## Sc3Si2 [P4/mbm, no. 127], elements: metals
r2SCAN results
lowest antisite pair formation energy: 3.60 eV

## TaIr7(102) surface [P4/mmm, no. 123]
r2SCAN results
specific surface energy: 3.45 J m⁻²